Simulation summary

Rb4Cs2OTe2 (C2/m) was studied in r2SCANh (remark: doubtful: it includes the strain energy of another functional's geometry), where its energy of mixing from Cs6OTe2 and Rb6OTe2 in the P-3m1 structure equals 6.275 meV/atom.